DFT results

Compound, Space group, Functional, Permittivity at 633 nm (ε1), Permittivity at 633 nm (ε2)
Y₆CN₂S₂, C2/m, r2SCAN meta-GGA, 2.6, 7.6